First-principles data

Q: What does GGA-PBEsol give for wurtzite GaN co-doped with Li (2.08% of cation sites) and Hf (4.17% of cation sites) (stress-free, Ga45Hf2LiN48 SQS supercell, one configuration, monodomain) (remark: the same calculation in r2SCAN+rVV10 missed its lab check)?
A: The d33 is 3.6 pm/V, the d31 is -1.8 pm/V, the d15 is -3.3 pm/V and the d33,f of a substrate-clamped film along the c axis is 2.57 pm/V.

Q: What does r²SCAN give for column-ordered wurtzite AlN with dopants occupying complete c-axis columns (Mg on 12.5% and Zr on 12.5% of all cation sites) (no applied stress or strain, Al36Mg6Zr6N48 cell, mono-domain) (remark: the same calculation in r2SCAN+rVV10 missed its lab check)?
A: The d33 is 9.5 pm/V, the d31 is -3.7 pm/V, the d15 is -2.6 pm/V and the d33,f of a substrate-clamped film along the c axis is 6.63 pm/V.

Q: What does r²SCAN give for wurtzite AlN with 8.33% Zn on the cation sublattice and 8.33% O on the anion sublattice (stress-free, Al44Zn4N44O4 SQS supercell, one configuration, monodomain) (remark: the same calculation in r2SCAN+rVV10 missed its lab check)?
A: The d33 is 5.0 pm/V, the d31 is -2.0 pm/V, the d15 is -2.7 pm/V and the d33,f of a substrate-clamped film along the c axis is 3.80 pm/V.

Task: estimate the HSE result for polar orthorhombic (Pca21) ZrO2 with N on 3.12% of the anion sites and H on 3.12% of the anion sites (fully relaxed Zr32O60N2H2 supercell, single-domain, x_1 along the long axis and x_3 along P, with P referenced to fluorite) (remark: not checked against measurements).
Answer: d33 -0.7 pm/V, d31 -3.7 pm/V, d32 -2.6 pm/V, d15 -3.4 pm/V, d24 6.9 pm/V and d33,f of a substrate-clamped film along the c axis -2.48 pm/V

Q: What does LDA give for Al,Nb-codoped polar orthorhombic HfO2 (Pca2₁) with 6.25% Al and 6.25% Nb on the cation sites (0 GPa, Hf28Al2Nb2O64 quasirandom supercell, single configuration, single domain, 1-axis on the long axis, 3-axis on the polarization vector as defined from cubic fluorite) (remark: not checked against measurements)?
A: The d33 is -2.3 pm/V, the d31 is -3.4 pm/V, the d32 is -1.8 pm/V, the d15 is -3.2 pm/V, the d24 is 8.5 pm/V and the d33,f of a substrate-clamped film along the c axis is -3.94 pm/V.

Q: What does r2SCAN+rVV10 give for Zn-doped wurtzite AlN with 6.25% cation substitution and compensating N vacancies on 2.08% of N sites (stress-free, Al45Zn3N47 SQS supercell, one configuration, monodomain) (remark: this method missed its lab check)?
A: The d33 is 5.8 pm/V, the d31 is -2.3 pm/V, the d15 is -2.9 pm/V and the d33,f of a substrate-clamped film along the c axis is 4.45 pm/V.

Task: estimate the HSE result for wurtzite GaN with Ca on 12.5% of the cation sites and compensating vacancies on 4.17% of the N sites (stress-free, one quasi-random Ga42Ca6N46 cell, single domain) (remark: the same calculation in r2SCAN+rVV10 missed its lab check).
Answer: d33 7.9 pm/V, d31 -3.9 pm/V, d15 -4.8 pm/V and d33,f of a substrate-clamped film along the c axis 5.26 pm/V

Q: What does LDA give for wz-GaN with a cation-site Lu concentration of 25% (stress-free, Ga36Lu12N48 SQS supercell, one configuration, monodomain) (remark: the same calculation in r2SCAN+rVV10 missed its lab check)?
A: The d33 is 9.9 pm/V, the d31 is -4.2 pm/V, the d15 is -4.0 pm/V and the d33,f of a substrate-clamped film along the c axis is 5.95 pm/V.

Q: What does r²SCAN give for Ca-doped polar orthorhombic Hf0.5Zr0.5O2 (Pca2₁) with Ca on 9.38% of cation sites and charge-compensating vacancies on 4.69% of O sites (0 GPa, Zr15Hf14Ca3O61 quasirandom supercell, single configuration, single domain, 1-axis on the long axis, 3-axis on the polarization vector as defined from cubic fluorite) (remark: not checked against measurements; the polar phase is strongly distorted; a more distorted form of the stress-free polar phase is lower; uncertain, as one strain is very soft)?
A: The d33 is -1.2 pm/V, the d31 is 16.2 pm/V, the d32 is -19.1 pm/V, the d15 is 4.0 pm/V and the d24 is 4.5 pm/V.

Task: estimate the r²SCAN result for HfO2 with tungsten on 6.25% of its cation sites and charge-compensating vacancies on 3.12% of its cation sites, in the polar orthorhombic Pca2_1 phase (0 GPa, Hf29W2O64 quasirandom supercell, single configuration, single domain, 1-axis on the long axis, 3-axis on the polarization vector as defined from cubic fluorite) (remark: not checked against measurements).
Answer: d33 -3.1 pm/V, d31 -11.4 pm/V, d32 -2.4 pm/V, d15 -6.6 pm/V, d24 4.2 pm/V and d33,f of a substrate-clamped film along the c axis -5.89 pm/V

Task: estimate the HSE result for polar orthorhombic (Pca21) Hf0.5Zr0.5O2 with Al on 12.5% of the cation sites, Si on 6.25% of the cation sites and compensating vacancies on 3.12% of the O sites (stress-free, one quasi-random Hf13Zr13Al4Si2O62 cell, single domain, axis 1 the long one and 3 along the polarization as counted from fluorite) (remark: not checked against measurements; the polar phase is strongly distorted; uncertain, as one strain is very soft; functionals disagree widely).
Answer: d33 -1.8 pm/V

Task: estimate the r2SCAN+rVV10 result for wurtzite GaN co-doped with Zn (4.17% of cation sites) and Sn (4.17% of cation sites) (stress-free, Ga44Zn2Sn2N48 SQS supercell, one configuration, monodomain) (remark: this method missed its lab check).
Answer: d33 2.9 pm/V, d31 -1.5 pm/V, d15 -3.5 pm/V and d33,f of a substrate-clamped film along the c axis 2.14 pm/V